Compound	Symmetry	Method	Result
CaTaO2N	P21/c	r2SCAN meta-GGA	electron mass (along b) 0.44 m_e; electron mass (at 10° from a) 0.53 m_e; electron mass (at 10° from the normal to the ab plane) 0.63 m_e
AsF5	#87	r2SCAN+rVV10	shear modulus 21.6 GPa; Young's modulus 51.6 GPa; Poisson ratio 0.19; density 3.87 g/cm³; hydrostatic bulk modulus 17.1 GPa; universal anisotropy index 6.0
LaYRh4In2	P-6m2	r2SCAN meta-GGA	nearest neighbours (Rh–In) 2.71 Å; nearest neighbours (Y–Rh) 2.97 Å; nearest neighbours (La–Rh) 3.04 Å
Rh5Ga4Ge	P4/mmm	r2SCAN meta-GGA	volume 13.7 Å³ per atom
CeCoOs	#74	r2SCAN meta-GGA	calculated band gap 0.00 eV
Ce2CuGe6	#38	r2SCAN meta-GGA	electrons per atom (filled shells, Ge 4s) 1.4; band centre from the Fermi level (filled shells, Ge 4s) -8.52 eV; electrons per atom (filled shells, Ge 4p) 2.6; band centre from the Fermi level (filled shells, Ge 4p) -3.09 eV
aluminate sodalite Ca4Al6WO16	#217	r2SCAN shifted to the HSE06 gap	refractive index at long wavelengths 1.62; electronic permittivity 2.64; refractive index at 589 nm 1.64; Abbe number 48; onset of direct absorption at 1 per μm 6.26 eV; calculated onset above band gap 0.72 eV
AgAlSnS4	I-4	r2SCAN meta-GGA	field gradient Vzz (Sn) -1.23 ×10²¹ V/m²; field gradient's asymmetry (Sn) 0.00; field gradient Vzz (S) 12.2 ×10²¹ V/m²; field gradient's asymmetry (S) 0.67; quadrupole coupling size (S) 20.5 MHz; highest NQR line (S) 11.0 MHz